Task: estimate the PBEsol result for La₂BiTe (space group I4₁/amd).
Answer: elastic constant C33 148.2 GPa, elastic constant C44 14.55 GPa, Poisson's ratio (Hill average) 0.285, longitudinal speed of sound in a polycrystal 3.574 km/s, transverse speed of sound in a polycrystal 1.961 km/s and elastic Debye temperature 201.0 K

Task: estimate the PBEsol result for Ti₄CuZn (space group P4/mmm).
Answer: elastic constant C33 148.9 GPa, elastic constant C44 99.50 GPa, Poisson's ratio (Hill average) 0.336, longitudinal speed of sound in a polycrystal 5.746 km/s, transverse speed of sound in a polycrystal 2.854 km/s and elastic Debye temperature 384.6 K

Q: What does PBEsol give for CaMg₆Y₂ (space group P6/mmm)?
A: The elastic constant C33 is 54.19 GPa, the elastic constant C44 is 12.51 GPa, the Poisson's ratio (Hill average) is 0.257, the longitudinal speed of sound in a polycrystal is 4.956 km/s, the transverse speed of sound in a polycrystal is 2.834 km/s and the elastic Debye temperature is 315.6 K.

Task: estimate the PBEsol result for ordered CoGa₀.₂Al₀.₈ (space group P4/mmm).
Answer: elastic constant C33 303.7 GPa, elastic constant C44 147.3 GPa, Poisson's ratio (Hill average) 0.255, longitudinal speed of sound in a polycrystal 7.083 km/s, transverse speed of sound in a polycrystal 4.063 km/s and elastic Debye temperature 599.1 K